First-principles data

DFT-r2SCAN run on Ni5Ge3 (C2/c), (010) surface, no spin finished: work function = 4.8 eV
DFT-r2SCAN run on Nb5Ga2Sb (I4/mcm), (100) surface finished: work function = 3.9 eV
r2SCAN+rVV10 run on PrGeBi (Cmcm), (131) surface finished: work function = 3.9 eV
r2SCAN+rVV10 run on Ti2MoPd (103) surface (#123) finished: work function = 4.2 eV
r2SCAN+rVV10 run on ScRe2O6 (P21/c), (10-1) surface finished: work function = 5.5 eV
DFT-r2SCAN run on La3IrGe2 (201) surface (#62) finished: work function = 3.1 eV
DFT-r2SCAN run on Nb2CuSi2 (112) surface (#71) finished: work function = 4.5 eV
DFT-r2SCAN run on Ti3Re2Ni (P4/mmm), (110) surface, no spin finished: work function = 4.7 eV
r2SCAN+rVV10 run on Y2ReC2 (Pnma), (010) surface finished: work function = 3.5 eV
DFT-PBEsol run on ScTi9N9 (103) surface (#2) finished: work function = 2.9 eV
DFT-r2SCAN run on HfZn (221) surface (#221) finished: work function = 4.0 eV
DFT-r2SCAN run on Ho2Al3Si2 (11-2) surface (#12) finished: work function = 3.9 eV